Formula	Symmetry	Theory	Result
Hf₄TiC₅	I4/m	r2SCAN meta-GGA	imaginary part of the interband dielectric function at 0.5 eV 27; imaginary part of the interband dielectric function at 0.75 eV 32; imaginary part of the interband dielectric function at 1 eV 26; imaginary part of the interband dielectric function at 1.25 eV 20; imaginary part of the interband dielectric function at 1.5 eV 17; imaginary part of the interband dielectric function at 2 eV 15
Ni₂RhPt	I4̄m2	r2SCAN meta-GGA	imaginary part of the interband dielectric function at 3 eV 15; imaginary part of the interband dielectric function at 5 eV 6.1
Ta₂Mo	P4/mmm	r2SCAN meta-GGA	imaginary part of the interband dielectric function at 3 eV 19; imaginary part of the interband dielectric function at 5 eV 17
CaAu₆Al₄	P6̄m2	r2SCAN meta-GGA	imaginary part of the interband dielectric function at 0.5 eV 91; imaginary part of the interband dielectric function at 0.75 eV 77; imaginary part of the interband dielectric function at 1 eV 55; imaginary part of the interband dielectric function at 1.25 eV 33; imaginary part of the interband dielectric function at 1.5 eV 25; imaginary part of the interband dielectric function at 2 eV 18
Sr2MgRh4Ga3	P-4m2	r2SCAN meta-GGA	imaginary part of the interband dielectric function at 0.5 eV 76; imaginary part of the interband dielectric function at 0.75 eV 62; imaginary part of the interband dielectric function at 1 eV 32; imaginary part of the interband dielectric function at 1.25 eV 27; imaginary part of the interband dielectric function at 1.5 eV 26; imaginary part of the interband dielectric function at 2 eV 18
TiNbMoIr	F4̄3m	r2SCAN meta-GGA	imaginary part of the interband dielectric function at 3 eV 29; imaginary part of the interband dielectric function at 5 eV 16
Sc4Ru3Si	P4/mmm	r2SCAN meta-GGA	imaginary part of the interband dielectric function at 3 eV 15; imaginary part of the interband dielectric function at 5 eV 11
Zr	P6₃/mmc	r2SCAN meta-GGA	imaginary part of the interband dielectric function at 3 eV 15; imaginary part of the interband dielectric function at 5 eV 7.4